First-principles data

Compound & Space group & Theory & Reflectance dip wavelength [nm] & Reflectivity at the dip [%] \\
\hline
Ag8In2Al & C2/m & r2SCAN & 460 & 58 \\
YCdZn & P-62m & r2SCAN & 400 & 42 \\
W$_3$Cr & Fm-3m & r2SCAN & 630 & 54 \\
BaRhAs & P213 & r2SCAN+rVV10 & 740 & 40 \\
Fr$_2$TlF$_4$ & I4/mmm & r2SCAN & 630 & 3 \\
Zn$_4$Al & I4/m & r2SCAN & 520 & 71 \\
Sc$_6$ZnBi$_2$ & P-62m & r2SCAN & 480 & 36 \\
chromium(III) nitride & P6$_3$/mmc & r2SCAN & 650 & 42 \\